TaZrCrRu (P4mm), with the lattice vectors of TaNbCrRu by DFT-r2SCAN -> lowest ω$_{opt}$(Γ) (< 0 if imaginary) 123.7 1/cm
Pb$_5$CdSe$_6$ (C2/m) by PET-MAD-S 1.6 (machine-learned potential) -> shear modulus (VRH average) 20.98 GPa, E$_{Hill}$ 54.88 GPa, Hill-averaged Poisson ratio 0.308, v$_L$ (polycrystal) 3.095 km/s, shear sound speed (polycrystalline) 1.631 km/s, Θ$_D$ (elastic) 177.8 K
MgTlBi (F-43m) by HSEsol -> calculated electronic band gap 0.48 eV
SrIn$_2$SnO$_6$ (R3) by r²SCAN+D3(BJ) -> electron effective mass 0.25 m₀